Simulation summary

Formula & Case & Method & Remark & Arrhenius activation energy of the reaction from the adsorbed state at 250 °C [eV] & log10[k(250 °C)/s⁻¹] for the adsorbed precursor state reacting & log10 γ (γ = reaction probability per collision) at 250 °C \\
\hline
clean (100) surface of TiN & reaction [C8H18O3P]* + Ru(tmm)(CO)3 → [C8H18O3P]Ru(tmm)(CO)2* + CO (Ru(tmm)(CO)3 = tricarbonyl(trimethylenemethane)ruthenium) at a full inhibitor layer of octylphosphonic acid (bound by OctPO3H2 → PC8H18O3* + ½ H2; 5.0 per nm²), cell footprint 1.78 nm², gas pressure set to 10 Pa & transition-state theory on rev-vdW-DF2//r²SCAN+rVV10 & not checked against measurements; from a constrained structure, not a true saddle; with estimated vibrations & 4.57 & -32.8 & -48.5 \\
bare Ru(0001) & reaction [C8H19O3P]* + Ru(tmm)(CO)3 → [C8H19O3P]Ru(tmm)(CO)2* + CO (Ru(tmm)(CO)3 = tricarbonyl(trimethylenemethane)ruthenium) at a full inhibitor layer of octylphosphonic acid (bound by OctPO3H2 → PC8H18O3* + ½ H2; 5.7 per nm²), 1.57 nm² cell, gas at 10 Pa & transition-state theory on rev-vdW-DF2//r²SCAN+rVV10 & not checked against measurements; a structure isn't fully relaxed; an inhibitor lifts off the surface, over an unknown barrier; from a constrained structure, not a true saddle; with estimated vibrations & 3.53 & -21.5 & -37.3 \\